Computed values

monoclinic Mn2Pd3Ag4Au2 intermetallic in C2/m, no. 12 was studied in DFT (PBEsol), where its average distance from Au to its 12 nearest neighbors equals 2.806 Å and its average distance from Ag to its 12 nearest neighbors equals 2.807 Å. monoclinic NiAu2Ag3Pd6In3 in Cm, no. 8 was studied in r2SCAN meta-GGA, where its average distance from Au to its 12 nearest neighbors equals 2.863 Å and its average distance from Ni to its 12 nearest neighbors equals 2.839 Å.